First-principles data

- MgCu4Sn-type PrMgNi<sub>4</sub>: r²SCAN Pr 5d orbital occupancy per atom 3.0, band center ε_5d − E<sub>F</sub> of occupied Pr states -2.59 eV, Ni 3d orbital occupancy per atom 8.9, band center ε_3d − E<sub>F</sub> of occupied Ni states -1.68 eV
- cubic Cu<sub>6</sub>AmO<sub>8</sub>Cl [No. 225]: r2SCAN+U Cl 3p orbital occupancy per atom 5.7, band center ε_3p − E<sub>F</sub> of occupied Cl states -1.98 eV, O 2p orbital occupancy per atom 5.0, band center ε_2p − E<sub>F</sub> of occupied O states -3.74 eV